We ran DFT (r2SCAN) on CaCu2ThS4 (space group P-3m1) and found that its enthalpy of formation is -1.44 eV per atom.